With r²SCAN+U+V (U and V by linear response), we obtain for AgFeBr4 [P-42c] (element: Fe) an energy gap at the r²SCAN+U+V level of 1.72 eV.

Calculations on CuFeO3H2F [P1, no. 1] (element: Fe) with r²SCAN+U+V (U and V by linear response) yield an energy gap at the r²SCAN+U+V level of 3.24 eV.